Simulation summary

Q: What does r2SCAN+rVV10 give for the reaction In-O + H2S → In-SH + H-O of one molecule with one In-O bond in amorphous In2O3 (at one 2.15 Å bond picked as typical, with the attacked In bonded to 6 O, and the leaving O to 3 In at angles of 90° and 119° to the bond, before the molecule comes) (remark: a learned potential made the glass)?
A: The QTAIM charge of the attacked In center is 1.94 e and the Bader charge on the leaving O atom is -1.27 e.